DFT results

transition-state theory on HSE06-D3(BJ)//r²SCAN+rVV10 gives the reaction O-H* + Hf(NMe2)4 → O-Hf(NMe2)3* + HNMe2 (Hf(NMe2)4 = tetrakis(dimethylamido)hafnium) at a full inhibitor layer of 3-hexyne (bound by hexyne + H* → C6H11*; 2.5 per nm²), less one molecule per cell, on OH-terminated amorphous HfO2 (6.7 OH nm⁻²) (1.19 nm² supercell, gas pressure 10 Pa) (remark: not checked against measurements; one patch of a glass that a learned potential made; with estimated vibrations) a log10 of the site-normalised net rate (s⁻¹) at 150 °C, parallel reactions not considered of 2.3, a log10 of the site-normalised net rate (s⁻¹) at 250 °C, parallel reactions not considered of 0.5 and a log10 of the site-normalised net rate (s⁻¹) at 350 °C, parallel reactions not considered of -0.7.
transition-state theory on optB88-vdW//r²SCAN+rVV10 gives the reaction Ru(dmbd)(CO)2* + H2 → RuH(CO)2(dmbd·H)* (and then RuC8H12O2 leaves to the gas) on amorphous TiO2 surface with OH groups at a density of 4.1 nm⁻², following the adsorption step Ru(DMBD)(CO)3 → Ru(DMBD)(CO)2* + CO (1.46 nm² supercell, gas pressure 10 Pa) (remark: not checked against measurements; a lower path may exist; an upper limit; one patch of a glass that a learned potential made; the saddle may be that of another motion) a log10 of the site-normalised net rate (s⁻¹) at 150 °C, parallel reactions not considered of -1.5, a log10 of the site-normalised net rate (s⁻¹) at 250 °C, parallel reactions not considered of -0.1, a log10 of the site-normalised net rate (s⁻¹) at 350 °C, parallel reactions not considered of 0.8 and a log10 of the site-normalised net rate (s⁻¹) at 450 °C, parallel reactions not considered of 1.5.
transition-state theory on optB88-vdW//r²SCAN+rVV10 gives the reaction N-H* + Ru(PhEt)(Et-chd) → N-Ru(Et-chd)(PhEt·H)* (Ru(PhEt)(Et-chd) = (1-ethyl-1,4-cyclohexadiene)(ethylbenzene)ruthenium) at a full inhibitor layer of acetylacetone (enol) (bound by Hacac + NH2* → C5H7O2* + NH3; 3.4 per nm²) on amorphous Si3N4 with 4.3 NH2 and 4.3 NH per 100 Å² of surface (1.16 nm² supercell, gas pressure 10 Pa) (remark: not checked against measurements; crowded by its periodic images; from a constrained structure, not a true saddle; its edge-sharing tetrahedra may be unusually reactive; one patch of a glass that a learned potential made; the final products' energy is unknown; the slab has a lower form; with estimated vibrations) a log10 of the site-normalised net rate (s⁻¹) at 150 °C, parallel reactions not considered of -85.9, a log10 of the site-normalised net rate (s⁻¹) at 250 °C, parallel reactions not considered of -70.0 and a log10 of the site-normalised net rate (s⁻¹) at 350 °C, parallel reactions not considered of -59.2.
transition-state theory on optB88-vdW//r²SCAN+rVV10 predicts that the reaction Hf(NMe2)4 → C8H23HfN4* + H* (by C-H scission; Hf(NMe2)4 = tetrakis(dimethylamido)hafnium) at a full inhibitor layer of chlorotrimethylsilane (bound by SiMe3Cl → SiC3H9* + Cl*; 2.0 per nm²), less one molecule per cell, on clean (110) facet of W (1.48 nm² supercell, gas pressure 10 Pa) (remark: not checked against measurements; an unconfirmed saddle; assumes that the H is carried off; the inhibitors move aside, over an unknown barrier; with estimated vibrations) has a log10 of the site-normalised net rate (s⁻¹) at 150 °C, parallel reactions not considered of 4.1, a log10 of the site-normalised net rate (s⁻¹) at 250 °C, parallel reactions not considered of 4.1 and a log10 of the site-normalised net rate (s⁻¹) at 350 °C, parallel reactions not considered of 4.0.
transition-state theory on r²SCAN+rVV10 predicts that the reaction Ru(tmm)(CO)3 → C7H5O3Ru* + H* (by C-H scission; Ru(tmm)(CO)3 = tricarbonyl(trimethylenemethane)ruthenium) at a full inhibitor layer of butanethiol (bound by BuSH → C4H9S* + ½ H2; 5.9 per nm²) on clean (110) facet of Mo (1.54 nm² supercell, gas pressure 10 Pa) (remark: not checked against measurements; from a constrained structure, not a true saddle; the final products' energy is unknown; the inhibitors move aside, over an unknown barrier; with estimated vibrations) has a log10 of the site-normalised net rate (s⁻¹) at 150 °C, parallel reactions not considered of -40.8, a log10 of the site-normalised net rate (s⁻¹) at 250 °C, parallel reactions not considered of -33.6 and a log10 of the site-normalised net rate (s⁻¹) at 350 °C, parallel reactions not considered of -28.7.
transition-state theory on ωB97M-V//r²SCAN+rVV10 gives the reaction O-[C6H11]* + Ru(EtCp)2 → O-Ru(EtCp)* + [C6H11]EtCp (Ru(EtCp)2 = bis(ethylcyclopentadienyl)ruthenium) at a full inhibitor layer of 3-hexyne (bound by hexyne + H* → C6H11*; 3.0 per nm²), less one molecule per cell, on monoclinic ZrO2(-111), hydroxylated (4.5 bridging OH per nm²) (1.33 nm² supercell, gas pressure 10 Pa) (remark: not checked against measurements; from a constrained structure, not a true saddle; other bonds change too; the reference layer relaxed to a lower form; the separated products may be too high; with estimated vibrations) a log10 of the site-normalised net rate (s⁻¹) at 150 °C, parallel reactions not considered of -35.0, a log10 of the site-normalised net rate (s⁻¹) at 250 °C, parallel reactions not considered of -28.6 and a log10 of the site-normalised net rate (s⁻¹) at 350 °C, parallel reactions not considered of -24.3.
transition-state theory on r²SCAN+rVV10 gives the reaction Hf(NMe2)4 → Hf(NMe2)3* + NMe2* (Hf(NMe2)4 = tetrakis(dimethylamido)hafnium) at a full inhibitor layer of 3-hexyne (bound by hexyne + H* → C6H11*; 2.8 per nm²), less one molecule per cell, on model native oxide of Cu: Cu2O(100), bridging OH coverage 5.6 per nm² (1.43 nm² supercell, gas pressure 10 Pa) (remark: not checked against measurements; a product has no bond to the surface, and might desorb; an unconfirmed saddle; the product can fall back, so it assumes a further step that takes 1 s; with estimated vibrations) a log10 of the site-normalised net rate (s⁻¹) at 150 °C, parallel reactions not considered of -10.5, a log10 of the site-normalised net rate (s⁻¹) at 250 °C, parallel reactions not considered of -12.3 and a log10 of the site-normalised net rate (s⁻¹) at 350 °C, parallel reactions not considered of -13.5.
transition-state theory on r²SCAN+rVV10 predicts that the reaction [C4H9O3P]H* + Hf(NMe2)4 → [C4H9O3P]Hf(NMe2)3* + HNMe2 (Hf(NMe2)4 = tetrakis(dimethylamido)hafnium) at a full inhibitor layer of butylphosphonic acid (bound by BuPO3H2 + OH* → PC4H10O3* + H2O; 3.4 per nm²) on OH-terminated amorphous SiO2 (4.1 OH nm⁻²) (1.45 nm² supercell, gas pressure 10 Pa) (remark: not checked against measurements; a chelated product may be lower; from a constrained structure, not a true saddle; one patch of a glass that a learned potential made; the slab has a lower form; the top may be a constrained point on the way into the layer; with estimated vibrations) has a log10 of the site-normalised net rate (s⁻¹) at 150 °C, parallel reactions not considered of -0.2, a log10 of the site-normalised net rate (s⁻¹) at 250 °C, parallel reactions not considered of -1.2 and a log10 of the site-normalised net rate (s⁻¹) at 350 °C, parallel reactions not considered of -1.8.
transition-state theory on HSE06-D3(BJ)//r²SCAN+rVV10 predicts that the reaction O-H* + Ru(EtCp)2 → O-Ru(EtCp)* + EtCpH (Ru(EtCp)2 = bis(ethylcyclopentadienyl)ruthenium) at a full inhibitor layer of aniline (bound by aniline + OH* → C6H6N* + H2O; 3.6 per nm²), less one molecule per cell, on wurtzite CoO(0001) with 5.7 bridging OH per nm² (a model of cobalt's native oxide) (1.40 nm² cell, gas at 10 Pa) (remark: not checked against measurements; the reference layer relaxed to a lower form; with estimated vibrations) has a log10 of the site-normalised net rate (s⁻¹) at 150 °C, parallel reactions not considered of -31.2, a log10 of the site-normalised net rate (s⁻¹) at 250 °C, parallel reactions not considered of -25.4 and a log10 of the site-normalised net rate (s⁻¹) at 350 °C, parallel reactions not considered of -21.5.
transition-state theory on r²SCAN+rVV10 gives the reaction aniline → NHPh* + H* (by N-H scission) on amorphous InGaZnO4 with 6.9 OH per nm² (1.16 nm² cell, gas at 10 Pa) (remark: this method missed its lab check on sticking probabilities; one patch of a glass that a learned potential made; the product can fall back, so it assumes a further step that takes 1 s; the slab has a lower form; with estimated vibrations) a log10 of the site-normalised net rate (s⁻¹) at 150 °C, parallel reactions not considered of 0.7, a log10 of the site-normalised net rate (s⁻¹) at 250 °C, parallel reactions not considered of -2.0, a log10 of the site-normalised net rate (s⁻¹) at 350 °C, parallel reactions not considered of -3.9 and a log10 of the site-normalised net rate (s⁻¹) at 450 °C, parallel reactions not considered of -5.3.
transition-state theory on r²SCAN+rVV10 predicts that the reaction Ru(tmm)(CO)3 → Ru(tmm)(CO)2* + CO* (Ru(tmm)(CO)3 = tricarbonyl(trimethylenemethane)ruthenium) at a full inhibitor layer of iodoethane (bound by EtI → C2H5* + I*; 2.7 per nm²) on bare Cu(111) (1.48 nm² cell, gas at 10 Pa) (remark: not checked against measurements; from a constrained structure, not a true saddle; the product can fall back, so it assumes a further step that takes 1 s; with estimated vibrations) has a log10 of the site-normalised net rate (s⁻¹) at 150 °C, parallel reactions not considered of -13.5, a log10 of the site-normalised net rate (s⁻¹) at 250 °C, parallel reactions not considered of -13.4 and a log10 of the site-normalised net rate (s⁻¹) at 350 °C, parallel reactions not considered of -13.4.
transition-state theory on optB88-vdW//r²SCAN+rVV10 predicts that the reaction O-H* + Zr(NMe2)4 → O-Zr(NMe2)3* + HNMe2 (Zr(NMe2)4 = tetrakis(dimethylamido)zirconium) on OH-terminated amorphous Al2O3 (7.2 OH nm⁻²) (1.11 nm² supercell, gas pressure 10 Pa) (remark: r2SCAN+rVV10 missed its lab check on sticking probabilities; crowded by its periodic images; includes a surface proton's move; one patch of a glass that a learned potential made; the slab has a lower form) has a log10 of the site-normalised net rate (s⁻¹) at 150 °C, parallel reactions not considered of 4.2, a log10 of the site-normalised net rate (s⁻¹) at 250 °C, parallel reactions not considered of 4.1, a log10 of the site-normalised net rate (s⁻¹) at 350 °C, parallel reactions not considered of 4.1 and a log10 of the site-normalised net rate (s⁻¹) at 450 °C, parallel reactions not considered of 4.1.
transition-state theory on r²SCAN+rVV10 predicts that the reaction HfCl4 → HfCl3* + Cl* at a full inhibitor layer of (dimethylamino)trimethylsilane (bound by SiMe3(NMe2) → SiC5H14N* + ½ H2; 1.9 per nm²) on clean (0001) facet of Ru (1.57 nm² supercell, gas pressure 10 Pa) (remark: not checked against measurements; from a constrained structure, not a true saddle; the inhibitors move aside, over an unknown barrier; the top may be a constrained point on the way into the layer; with estimated vibrations) has a log10 of the site-normalised net rate (s⁻¹) at 150 °C, parallel reactions not considered of -1.9, a log10 of the site-normalised net rate (s⁻¹) at 250 °C, parallel reactions not considered of -1.5 and a log10 of the site-normalised net rate (s⁻¹) at 350 °C, parallel reactions not considered of -1.2.
transition-state theory on HSE06-D3(BJ)//r²SCAN+rVV10 predicts that the reaction C3H9Si* + H2 → C3H10Si + H* at a full inhibitor layer of (dimethylamino)trimethylsilane (bound by SiMe3(NMe2) + H* → SiC3H9* + C2H7N; 2.7 per nm²) on amorphous MoO3 with 4.1 OH/nm² (model of the native oxide on Mo) (1.46 nm² supercell, gas pressure 10 Pa) (remark: r2SCAN+rVV10 missed its lab check on layers' densities and losses; one patch of a glass that a learned potential made; the loss may only thin the layer; with estimated vibrations) has a log10 of the site-normalised net rate (s⁻¹) at 150 °C, parallel reactions not considered of -26.1, a log10 of the site-normalised net rate (s⁻¹) at 250 °C, parallel reactions not considered of -20.6, a log10 of the site-normalised net rate (s⁻¹) at 350 °C, parallel reactions not considered of -16.9 and a log10 of the site-normalised net rate (s⁻¹) at 450 °C, parallel reactions not considered of -14.2.
transition-state theory on optB88-vdW//r²SCAN+rVV10 predicts that the reaction Hf(NMe2)4 → C8H23HfN4* + H* (by C-H scission; Hf(NMe2)4 = tetrakis(dimethylamido)hafnium) at a full inhibitor layer of aniline (bound by aniline → aniline*; 1.8 per nm²), less one molecule per cell, on clean (111) facet of Pt (1.67 nm² supercell, gas pressure 10 Pa) (remark: not checked against measurements; assumes that the H is carried off; with estimated vibrations) has a log10 of the site-normalised net rate (s⁻¹) at 150 °C, parallel reactions not considered of 2.0, a log10 of the site-normalised net rate (s⁻¹) at 250 °C, parallel reactions not considered of 3.8 and a log10 of the site-normalised net rate (s⁻¹) at 350 °C, parallel reactions not considered of 3.8.
transition-state theory on rev-vdW-DF2//r²SCAN+rVV10 gives the reaction Ru(EtCp)2 → C14H17Ru* + H* (by C-H scission, on the surface's metal atoms; Ru(EtCp)2 = bis(ethylcyclopentadienyl)ruthenium) at a full inhibitor layer of aniline (bound by aniline → C6H6N* + ½ H2; 4.5 per nm²) on bare (100) face of TiN (1.78 nm² supercell, gas pressure 10 Pa) (remark: not checked against measurements; from a constrained structure, not a true saddle; the final products' energy is unknown; with estimated vibrations) a log10 of the site-normalised net rate (s⁻¹) at 150 °C, parallel reactions not considered of -30.6, a log10 of the site-normalised net rate (s⁻¹) at 250 °C, parallel reactions not considered of -24.9 and a log10 of the site-normalised net rate (s⁻¹) at 350 °C, parallel reactions not considered of -21.1.